Computed values

Within r2SCAN meta-GGA, ordered Hf₀.₅Zr₁.₅Ni₂Au in No. 38 is found to have a calculated band-gap energy of 0.00 eV.
Within HSE06 hybrid DFT, the (1 0 0) surface plane of CrCuSr₂O₃S in No. 129 (d_slab = 5.8 Å) is found to have a calculated band-gap energy of 1.79 eV.
Bi₂SbGaTe₆ in No. 6 was studied in GGA-PBEsol, where its calculated band-gap energy equals 0.00 eV.
HfCoZn in P21/m was studied in r2SCAN meta-GGA, where its calculated band-gap energy equals 0.00 eV.
Within DFT-LDA, Sn₂Pd₁₃ in No. 2 is found to have a calculated band-gap energy of 0.00 eV.
Within HISS, the (010) surface of ZrAuGa in Pnma (8.0 Å film) is found to have a calculated band-gap energy of 0.00 eV.
Within AM05, Al₂ScCu₃SiSe₈ in No. 81 is found to have a calculated band-gap energy of 1.53 eV.
Within HSE06 hybrid DFT, the (1 0 0) surface plane of W₃Ta₄Ti₄ in No. 12 (d_slab = 14.4 Å) is found to have a calculated band-gap energy of 0.00 eV.
Within GGA-PBEsol, the (1 1 0) surface plane of AlZn₄Cu₄ in No. 139 (d_slab = 11.0 Å) is found to have a calculated band-gap energy of 0.00 eV.
Within GGA-PBEsol, the (100) surface of Sc2ZrO in Cmmm (4.8 Å film) is found to have a calculated band-gap energy of 0.00 eV.
Within GW (G₀W₀@r2SCAN), the (1 1 0) surface plane of AlNaSe₂ in No. 122 (d_slab = 7.0 Å) is found to have a calculated band-gap energy of 4.97 eV.
Cs2MoOCl5 in I4mm was studied in HSE12s, where its calculated band-gap energy equals 3.13 eV.